DFT results

reduced-density amorphous InGaZnO<sub>4</sub> (ρ = 4.75 g cm⁻³), Ga atom (bonded to 4 O; 3.47 Å from the defect) at interstitial H (charge -1; as a hydroxyl; nearest metals Zn at 2.5 Å, In at 2.8 Å, Ga at 2.9 Å, In at 2.9 Å and Ga at 3.5 Å) | HSE06 on r2SCAN geometries (remark: such values missed their lab check; a learned potential made the glass; it may ionize in a larger cell; metals trap two of the electrons, and in HSE06 such forms are almost never as stable as charge +1; includes a lasting rearrangement of the glass) | nuclear quadrupole coupling constant C_Q of ⁷¹Ga: -9.1 MHz